Computed values

Crystal & Symmetry & Theory & Formation energy from the elements [eV atom⁻¹] & observed \\
\hline
SrCaSi₃ & Cmcm & LDA & -0.52 & - \\
zinc-blende BeTe & - & r2SCAN+rVV10 & -0.46 & - \\
VB & Pnma & r2SCAN & -0.91 & VB (Cmcm): formation enthalpy -138.49 kJ/mol (298 K) \\
BaPt₄Ge₂ & P4₂/mnm & r2SCAN+rVV10 & -0.62 & - \\